Simulation summary

compound	symmetry	theory	remark	formation energy referenced to the Imm2 phases of CaZn2GaAl and CaCd2GaAl [meV atom⁻¹]
AlGaCdZnCa	C2	LDA	doubtful: it includes the strain energy of another functional's geometry	22.11